DFT results

[DFT (PBEsol)] Cr3Si-type PtMo₃, Pb_Pt defect, 1 in every 8 substituted: substitutional energy = 2.08 eV
[DFT (PBEsol)] chalcopyrite AlAgSe₂ (I-42d), Sc_Al defect, 1 in every 10 substituted: substitutional energy = -1.36 eV